Calculated properties

magnesium oxide, B_Mg–Sc_Mg center, minimum-energy configuration at every charge state
functional: DD-r²SCAN
remark: not checked against measurements
minimum principal component of the elastic dipole tensor for q = 0 (positive = expansive): 0.9 eV
intermediate eigenvalue of the elastic dipole tensor in charge state 0 (positive for lattice expansion): 12.9 eV
P1 in the 0 charge state (elastic dipole principal values ordered P1 ≥ P2 ≥ P3, positive for dilatation of the crystal): 22.1 eV

second intermediate in the aqueous cleavage of the Si-Sb bond of SiH2(OH)-SbH2 (a cluster model of antimony-doped silicon) by acid hydrolysis with H3O⁺, 3 further explicit waters, etchant at 1 mol/L, associative path; at this point: adduct
functional: ωB97M-V/SMD//B3LYP-D4
Wiberg bond order between the central Si and the leaving Sb: 0.73
IAO atomic charge at the Si centre: 1.05 e
net atomic charge of the leaving Sb from IAO population analysis: 0.70 e

4H-SiC(0001), with one OH on each top Si atom, ordered monolayer of the aminosilane C16H34F3NSi (O-H* + R-SiMe2(NMe2) → O-SiMe2R* + HNMe2, R = 12,12,12-trifluorododecyl)
functional: rev-vdW-DF2
remark: this kind of calculation missed its lab check; on the hexagonally stacked one of this polytype's two terraces; at one density or more, the reference surface relaxed to a lower form
surface coverage that minimizes the energy per molecule (out of 2.04, 2.44 and 3.05): 2.04 molecules/nm²

amorphous In-Zn oxide (In:Zn = 1:5), Zn atom (bonded to 4 O; 2.76 Å from the defect) at an O vacancy with one H 3.5 Å away (charge -1; as H on metal; the missing O was bonded to 1 In and 3 Zn; the metals nearest to the vacant site are In at 1.6 Å, Zn at 1.9 Å, Zn at 2.6 Å, Zn at 2.6 Å and Zn at 3.0 Å)
functional: r²SCAN
remark: such values missed their lab check; a learned potential made the glass; metals trap two of the electrons, and in HSE06 such forms are almost never as stable as charge +1; includes a lasting rearrangement of the glass
⁶⁷Zn quadrupolar coupling constant C_Q: 33.0 MHz
η (EFG): 0.41

heavily doped AlSb (F-43m) with 3.12% substitution of Sb by Te ([Te] = 5.4×10²⁰ cm⁻³), periodic impurity array (q = 0), undoped r2SCAN+rVV10 latt. params., w/o SOC
functional: r²SCAN
remark: the same calculation in HSE06 missed its lab check; the sampled k-points may miss some valleys
Fermi level position above the VBM: 1.652 eV
m*_opt (electrons): 0.421 m_e
bare plasma energy: 1.32 eV

amorphous SiO2 with 1.4 free OH per nm², reaction Si(hfac)4* + 4 H* (on O) → Si vacancy holding 4 H + Si(hfac)4(g) at a top Si atom (originally bonded to 4 O), 1.45 nm² cell
functional: ωB97M-V//r²SCAN+rVV10
remark: not checked against measurements; a state may be metastable; another Si also takes a fifth neighbour, which the equation doesn't show; crowded by its periodic images; one patch of a glass that a learned potential made; the site is in a strained three-membered ring; the surface is metastable, as it has a lower form
ΔE_des of the etch product: 1.77 eV

bare Si(111), with adatoms and rest atoms (2×2), surface Si atom (bonded to 3 Si, and to Cl of the adsorbate; 0.3 Å above the adsorbate-free surface's top heavy atom) beside reacted BCl3 (split into BCl2 (on Si) and Cl (on Si)), coverage 0.65 per nm²
functional: r²SCAN on r²SCAN+rVV10 geometries
remark: the real surface's full reconstruction is left out; other products may be lower
Bader charge on Si in the ground state: 0.78 e
Bader charge on Si in the core-hole state, including the charge of the hole: -0.02 e

trigonal ditantalum nitride (space group P-31m), point defect Mg_Ta, rich limits from the elemental reference phases or the onset of spontaneous vacancy formation, neglecting secondary compound phases
functional: PBEsol on r²SCAN geometries
remark: not checked against measurements
Mg impurity formation energy in the Ta-rich limit, referenced to bulk Mg: 1.17 eV
Mg impurity formation energy in the N-rich limit, referenced to bulk Mg: -0.42 eV

W(001)/orthorhombic Hf₀.₅Zr₀.₅O₂/W(001) stack with 6.0 extra O atoms per nm², O atom (bonded to 2 Zr at 2.13 to 2.23 Å and 2 Hf at 2.16 to 2.23 Å; 2.8 Å from the defect's centre; 4.1 Å into the orthorhombic Hf0.5Zr0.5O2 from the electrode's outer plane that the polarization points towards) at interstitial F (2.5 Å into the orthorhombic Hf0.5Zr0.5O2 from the electrode's outer plane that the polarization points towards) in a stack
functional: LAK ΔSCF on r²SCAN geometries
remark: atoms' shifts narrowly missed their lab check; one small model of the interface; the stack has a lower, rebuilt form; includes a wider rearrangement of the stack
O 1s CLS vs. the same atom with the defect absent: -0.43 eV

thermal ALD of NiSi on Ni/Si-terminated NiSi(010) (axes b < a < c) from Ni(tmeda)Cl2, then Si3H8, doses: 10 Pa for 2 s then 100 Pa for 10 s, with 5 s purges, tmeda: tetramethylethylenediamine
functional: a mean-field microkinetic model on rev-vdW-DF2 (worse than guessing on published processes)
remark: this model missed its lab check; growth from the precursor alone may be false; the model has no sink for the precursor's carbon, so any that stays limits growth; some by-products' volatility is assumed; saturation is unsure, as dense layers rebuild the surface; self-limited growth, off the film's composition; the amount may depend on the film's assumed reach
net Ni growth per cycle at 100 °C: 13 atoms/nm²
net Si growth per cycle at 100 °C: 25 atoms/nm²
net Ni growth per cycle at 200 °C: 10 atoms/nm²
net Si growth per cycle at 200 °C: 21 atoms/nm²
net Ni growth per cycle at 400 °C: 25 atoms/nm²
net Si growth per cycle at 400 °C: 50 atoms/nm²

La-doped HfO2/SiO2 on Si(001), O atom (bonded to 2 Si at 1.66 to 1.67 Å and 1 La at 2.71 Å; 2.5 Å from the defect's centre; at the SiO2/HfO2 interface nearest the channel's upper face) at an O vacancy with added F (charge +1; at the SiO2/HfO2 interface nearest the channel's upper face) in a stack
functional: r²SCAN ΔSCF on HSE06 geometries
remark: atoms' shifts narrowly missed their lab check; one small model of the interface
O 1s XPS peak shift on the binding-energy scale, measured from the mean position inside the defect-free amorphous SiO₂ covering the top of the channel: 0.92 eV

antipolar o-Hf₀.₇₅Zr₀.₂₅O₂ (Pbca) with 6.25% Sc cation substitution compensated by 1.56% vacancies on the O sublattice, fully relaxed, single Hf₂₃Zr₇Sc₂O₆₃ SQS
functional: LDA
remark: not checked against measurements
energy above the polar orthorhombic phase (Pca2_1): -15.0 meV per formula unit